DFT results

| Compound | System | Method | net QTAIM charge of the adsorbate [e] | Φ(with adsorbate) − Φ(without adsorbate) [eV] |
|---|---|---|---|---|
| TiCl4 adsorbed on graphite(0001) | coverage 0.77 per nm², intact | r2SCAN+rVV10 | -0.07 | 0.48 |